Computed values

We ran ωB97X-D3(BJ) on gaseous ScCl3(PMe3)⁻ (doublet, anion of: trichloro(trimethylphosphine)scandium) and found that its Hirshfeld charge on Sc is 0.14 e, its minimum Hirshfeld atomic charge q(Cl) is -0.42 e, its maximum Hirshfeld partial charge among the Cl atoms is -0.39 e, its Hirshfeld partial charge on PMe3 is 0.05 e, its Hirshfeld spin population ρ_spin(Sc) is 0.81 and its minimum Hirshfeld spin population on any Cl atom is 0.02.